Computed values

Crystal, Functional, Remark, Log10 of the forward rate constant in s⁻¹ (200 °C), Log10 of the forward rate constant in s⁻¹ (300 °C), Log10 of the forward rate constant in s⁻¹ (400 °C)
SiF₄* → SiF₃* + F* on Ru(0001), harmonic transition-state theory on RPBE//rev-vdW-DF2, "DFT didn't follow the whole path; the reactant is unbound in this method, so this means little", 1.4, 3.2, 4.5